DFT-PBEsol run on BaCdOPo (space group P63mc) finished: volume = 28.6 Å³/atom
DFT-PBEsol run on CsAcSeTe (space group R3m), -2.4% [0001] uniaxial strain finished: volume = 40.3 Å³/atom
optB88-vdW run on CsRb3Sr2Ca2As4 (space group Fmm2), at 1 GPa finished: volume = 36.5 Å³/atom
DFT-PBEsol run on CaNiCu2 (space group R3m) finished: volume = 17.1 Å³/atom